First-principles data

MS2 run on ordered W₀.₅Mo₀.₅N (P3m1, No. 156), uniaxial strain ∥ [112̄0]: +1% finished: density of states N(E) averaged over approximately EF ± 0.2 eV = 0.672 states/eV per atom
PBEsol run on NbMo (Cmmm), +3% biaxial strain in the (100) plane finished: density of states N(E) averaged over approximately EF ± 0.2 eV = 0.679 states/eV per atom, mean carrier speed at the Fermi energy = 6.979 10⁵ m/s, strain energy per atom = 35.54 meV atom⁻¹, direction-averaged in-plane stress σip (positive for tension) = 11.60 GPa
PBE run on NbMoN2 (P63/mmc), +1.5% biaxial strain in the (0001) plane finished: density of states N(E) averaged over approximately EF ± 0.2 eV = 0.356 states/eV per atom, strain energy per atom = 9.926 meV atom⁻¹, direction-averaged in-plane stress σip (positive for tension) = 9.748 GPa
LDA run on MoCu5 (Cm) finished: density of states N(E) averaged over approximately EF ± 0.2 eV = 0.577 states/eV per atom
PBEsol+D3(BJ)+SOC run on SnSb (P6/mmm) finished: density of states N(E) averaged over approximately EF ± 0.2 eV = 0.527 states/eV per atom, mean carrier speed at the Fermi energy = 12.94 10⁵ m/s
PBE run on vanadium tungsten nitride VWN₂ (P6̄m2, No. 187) finished: density of states N(E) averaged over approximately EF ± 0.2 eV = 0.498 states/eV per atom, mean carrier speed at the Fermi energy = 4.271 10⁵ m/s
PBE run on GeIrPtSi (Pm, No. 6) finished: density of states N(E) averaged over approximately EF ± 0.2 eV = 0.159 states/eV per atom
PBEsol run on NiAs-type PtSn, uniaxial strain ∥ [112̄0]: -2% finished: density of states N(E) averaged over approximately EF ± 0.2 eV = 0.365 states/eV per atom, mean carrier speed at the Fermi energy = 9.715 10⁵ m/s, strain energy per atom = 1.979 meV atom⁻¹, uniaxial normal stress (compression negative) = -1.623 GPa
revPBE run on titanium molybdenum nitride TiMoN₂ (P6₃/mmc, No. 194), under biaxial strain of +2% in the (0001) plane, other dimensions fixed finished: density of states N(E) averaged over approximately EF ± 0.2 eV = 0.626 states/eV per atom
r²SCAN+rVV10 run on Se (selenium) (Pbam, No. 55) (remark: doubtful: it relaxed to a cell whose proportions differ from the given one's by over 8%) finished: density of states N(E) averaged over approximately EF ± 0.2 eV = 0.519 states/eV per atom, mean carrier speed at the Fermi energy = 8.429 10⁵ m/s, ΔE (vs. C2/m phase) = -16.70 meV atom⁻¹
PBEsol run on Li-Ag compound LiAg₃ (I4/mmm, No. 139), ε_biax = +1% in the (001) plane finished: density of states N(E) averaged over approximately EF ± 0.2 eV = 0.290 states/eV per atom, mean carrier speed at the Fermi energy = 10.81 10⁵ m/s, strain energy per atom = 0.836 meV atom⁻¹, direction-averaged in-plane stress σip (positive for tension) = 0.750 GPa
r2SCAN run on cadmium copper oxide CdCuO₂ (P4/mmm, No. 123) finished: density of states N(E) averaged over approximately EF ± 0.2 eV = 0.176 states/eV per atom, mean carrier speed at the Fermi energy = 6.555 10⁵ m/s